DFT results

amorphous ternary oxide containing gallium and zinc in a mole ratio of 1 to 1, O atom (neighbours Ga at 1.82 Å (which has 4 O), Zn at 1.88 Å (4 O), Zn at 1.93 Å (4 O); 2.53 Å from the defect) at an O vacancy holding two H (charge +1; as two H on metals; the missing O was bonded to 2 Ga and 1 Zn; nearest metals Ga at 2.0 Å, Zn at 2.0 Å, Ga at 2.4 Å, Zn at 3.1 Å and Ga at 3.2 Å)
functional: r²SCAN
remark: a learned potential made the glass; the structure isn't a minimum in HSE06; this form is never the stable one in HSE06
spin-up minus spin-down s-electron count in the atomic PAW sphere: 0.003 electrons
p-orbital spin population in the atom's PAW sphere: 0.065 electrons

trinickel carbide (R-3c, no. 167), geometry optimized at the r²SCAN level
functional: HSE06
ballistic-limit conductance per cross-sectional area, current crossing the (0001) plane: 0.703 ×10¹⁵ S/m²
ballistic-limit conductance per cross-sectional area, current crossing the (10-10) plane: 0.530 ×10¹⁵ S/m²
ballistic-limit conductance per cross-sectional area, current crossing the (11-20) plane: 0.527 ×10¹⁵ S/m²
ballistic-limit conductance per cross-sectional area, current crossing the (10-11) plane: 0.550 ×10¹⁵ S/m²

bare alpha-Al2O3 (0001), Cl atom (in Cl4Nb; bonded to Nb; one of 2 alike) of reacted NbCl5 (split into Cl4Nb (on Al and O) and Cl (on Al)), adsorbed at a surface density of 0.73 × 10¹⁴ per cm²
functional: HSE06 ΔSCF on r2SCAN+rVV10 geometries
remark: not checked against measurements; other products may be lower
Cl 2p3/2 binding energy shift relative to the average over inequivalent Cl atoms bonded to Nb in gas-phase NbCl5: -2.24 eV

Ca/Si co-substituted wurtzite AlN with cation-site fractions of 8.33% Ca and 8.33% Si, (0001) film, +1% epitaxial strain, one Al40Ca4Si4N48 SQS supercell, single-domain state
functional: r2SCAN+rVV10
remark: this method missed its lab check
effective piezoelectric coefficient d33,f of a clamped film along the film normal: 5.55 pm/V

β-trisilicon tetranitride (P63/m, no. 176), complex formed by a Si vacancy defect and the H interstitial, charge -3, atom: Si with 4 N at 1.62 to 1.79 Å, 2.9 Å from the defect
functional: HSE06 ΔSCF on r2SCAN geometries
remark: such values missed their lab check; the frozen core may make Si's shifts 10 to 20% too large
Si 2p core-level shift (CLS) referenced to the ideal bulk crystal: -2.38 eV

indium gallium zinc oxide (P2/m, no. 10), complex formed by O-site N and Ga-site Si, ordered cation arrangement, most stable geometry at each charge q
functional: HSE06
remark: not checked against measurements
V_rel (q = 0): -2.5 Å3
slope of the defect formation energy versus biaxial strain in the (001) plane (tensile positive) for charge state 0: 95 meV/%
dE_f/dε (uniaxial stress ∥ [100], tensile ε > 0, q = 0): 14 meV/%

a-Si2N2O (NH2: 1.7 nm⁻², OH: 3.4 nm⁻², NH: 3.4 nm⁻²), reaction O-H* + HfCl4 → O-HfCl3* + HCl, 1.18 nm² periodic slab, gas held at 10 Pa
functional: transition-state theory on rev-vdW-DF2//r2SCAN+rVV10
remark: not checked against measurements; its edge-sharing tetrahedra may be unusually reactive; one patch of a glass that a learned potential made; the adsorbed by-product has given its proton to another atom; the slab has a lower form
Ea,des of the gaseous product at 250 °C (Arrhenius): 0.52 eV
log10(k_des/s⁻¹) of the gaseous product at 250 °C: 11.1

an isolated pair of neutral Si and In atoms, lowest electronic state found, relative to the separate atoms
functional: scalar-relativistic PBE0
remark: not checked against measurements
pair potential V(r) at r = 0.6 Å: 744.5 eV
pair potential V(r) at r = 0.7 Å: 460.3 eV
pair potential V(r) at r = 0.8 Å: 284.2 eV
pair potential V(r) at r = 0.9 Å: 174.3 eV
pair potential V(r) at r = 1 Å: 108.9 eV
pair potential V(r) at r = 1.1 Å: 69.88 eV